cubic BiLi3, -2.25% uniaxial deformation along [111]
functional: DFT-PBEsol
hole eff. mass (directional harmonic avg.): 0.185 m_0
strain energy: 3.090 meV per atom
uniaxial tensile stress (negative in compression): -2.173 GPa

orthorhombic Al2YLuO6 (No. 44)
functional: DFT-PBE
hole eff. mass (directional harmonic avg.): 1.039 m_0
modulus of rigidity (Hill average): 95.74 GPa
Hill-averaged Young's modulus: 245.2 GPa
Hill-averaged Poisson ratio: 0.281
polycrystalline longitudinal sound velocity: 6.865 km/s

rhombohedral AlInO3 (No. 155), +1% biaxial strain parallel to (0001), zero out-of-plane strain
functional: DFT-r2SCAN
remark: doubtful
hole eff. mass (directional harmonic avg.): 1.769 m_0

rhombohedral MgPbS2 (No. 160), at 3 GPa
functional: DFT-PBEsol
remark: doubtful
hole eff. mass (directional harmonic avg.): 0.660 m_0

rhombohedral NbBiLi2O6 (No. 146)
functional: DFT-PBE
remark: doubtful
hole eff. mass (directional harmonic avg.): 2.411 m_0

wurtzite MgO (No. 186), at 6 GPa
functional: DFT-PBEsol
hole eff. mass (directional harmonic avg.): 0.847 m_0

tetragonal MnNaAs (No. 129), -1.2% equibiaxial strain in (110)
functional: DFT (LDA)
remark: doubtful: the gap is so narrow that the bands may be inverted
hole eff. mass (directional harmonic avg.): 0.377 m_0

rhombohedral BiRbO2 (No. 166)
functional: DFT-PBE
hole eff. mass (directional harmonic avg.): 1.922 m_0

monoclinic Ge4S2SeTe (No. 6)
functional: rev-vdW-DF2
remark: doubtful: the gap is so narrow that the bands may be inverted
hole eff. mass (directional harmonic avg.): 0.213 m_0

monoclinic ordered ZnS0.75Te0.25 (No. 8)
functional: GLLB-SC
remark: doubtful
hole eff. mass (directional harmonic avg.): 0.373 m_0

trigonal GaSc2Y3N6 (No. 156)
functional: GLLB-SC
hole eff. mass (directional harmonic avg.): 0.649 m_0

tetragonal CGeSi14 (No. 111)
functional: rSCAN
remark: doubtful: the gap is so narrow that the bands may be inverted
hole eff. mass (directional harmonic avg.): 0.223 m_0

orthorhombic Nb2O5 (No. 59), +1.5% equibiaxial strain in (010)
functional: DFT-PBE
hole eff. mass (directional harmonic avg.): 2.079 m_0

rhombohedral GeBiSbTe4 (No. 166), +1% uniaxial deformation along [1-100]
functional: DFT (LDA)
hole eff. mass (directional harmonic avg.): 0.073 m_0

Rb2Pd3Te4 (Fddd)
functional: LAK
hole eff. mass (directional harmonic avg.): 0.712 m_0

tetragonal Hf2CaSrO6 (No. 123), at 3 GPa
functional: DFT-PBEsol
remark: doubtful
hole eff. mass (directional harmonic avg.): 1.206 m_0

monoclinic MoCrO6 (No. 11)
functional: AM05
hole eff. mass (directional harmonic avg.): 1.927 m_0

orthorhombic NbBa2ScO6 (No. 38)
functional: RPBE
hole eff. mass (directional harmonic avg.): 1.721 m_0

tetragonal WO3 (No. 113), +2.4% equibiaxial strain in (001)
functional: DFT-PBE
remark: doubtful
hole eff. mass (directional harmonic avg.): 1.772 m_0

tetragonal In2AgLiS4 (No. 82)
functional: WC
hole eff. mass (directional harmonic avg.): 0.459 m_0

orthorhombic Ca3SO6 (No. 63), at 2 GPa
functional: DFT-PBE
remark: doubtful
hole eff. mass (directional harmonic avg.): 1.499 m_0

BaPbHfZrO6 (Pmmm), +2% uniaxial strain along [010], other dimensions held
functional: DFT-PBEsol
remark: doubtful
hole eff. mass (directional harmonic avg.): 1.546 m_0

monoclinic Ga3InP3As (No. 8)
functional: DFT (LDA)
hole eff. mass (directional harmonic avg.): 0.130 m_0

rhombohedral FeBiO3, +2.25% biaxial strain parallel to (0001), zero out-of-plane strain
functional: TPSS
hole eff. mass (directional harmonic avg.): 3.334 m_0
largest atomic spin magnetic moment: 3.777 μB
experiment: unstrained FeBiO3 (R3c): ordered moment 3.75 μB (for Fe)

Mo4S5Se3 (Cm), -2.4% biaxial strain in the (100) plane
functional: vdW-DF2
hole eff. mass (directional harmonic avg.): 1.143 m_0
strain energy: 15.93 meV per atom
mean biaxial stress (tension positive): -5.080 GPa

SnSiGe2O8 (C2/c)
functional: DFT-r2SCAN
hole eff. mass (directional harmonic avg.): 1.351 m_0
energy relative to the P-1 ordering: 0.071 meV per atom

orthorhombic Zn2MgO3 (No. 44)
functional: vdW-DF
hole eff. mass (directional harmonic avg.): 0.728 m_0

hexagonal BN, -1% equibiaxial strain in (0001)
functional: non-SCC DFTB+LJ (tight binding)
remark: doubtful
hole eff. mass (directional harmonic avg.): 0.912 m_0

monoclinic ordered Ge0.5Si0.5O2 (No. 14), -0.5% uniaxial deformation along [010]
functional: PW91
remark: doubtful: the differences between the cells may be largely numerical noise or rounding
hole eff. mass (directional harmonic avg.): 1.297 m_0

trigonal HfGeSi2O8 (No. 156), at 4.5 GPa
functional: DFT-r2SCAN
hole eff. mass (directional harmonic avg.): 1.711 m_0

monoclinic InCu2ScO4 (No. 12)
functional: DFT-PBEsol
remark: doubtful
hole eff. mass (directional harmonic avg.): 3.616 m_0

orthorhombic Zr2AlKO6 (No. 38)
functional: DFT-PBEsol
remark: doubtful
hole eff. mass (directional harmonic avg.): 2.442 m_0